Simulation summary

At the r2SCAN meta-GGA level, CoPt12Cu3 (space group P4/mmm) shows an elastic stiffness constant C11 of 327 GPa, an elastic stiffness constant C12 of 207 GPa, an elastic stiffness constant C13 of 203 GPa, an elastic stiffness constant C33 of 325 GPa, an elastic stiffness constant C44 of 103 GPa and an elastic stiffness constant C66 of 107 GPa. According to r2SCAN meta-GGA, Hf3Ni7Si4 (space group C2/m) has an elastic stiffness constant C46 of -5.4 GPa. At the r2SCAN+rVV10 level, As5AuLa6 (space group #12) shows an elastic stiffness constant C44 of 49.7 GPa, an elastic stiffness constant C55 of 49.8 GPa, an elastic stiffness constant C66 of 35.5 GPa, an elastic stiffness constant C15 of -18.3 GPa, an elastic stiffness constant C25 of 19.1 GPa and an elastic stiffness constant C35 of 0.3 GPa. At the r2SCAN meta-GGA level, Gd3O7Sb (space group #63) shows an elastic stiffness constant C11 of 249 GPa, an elastic stiffness constant C12 of 100 GPa, an elastic stiffness constant C13 of 107 GPa, an elastic stiffness constant C22 of 287 GPa, an elastic stiffness constant C23 of 119 GPa and an elastic stiffness constant C33 of 302 GPa.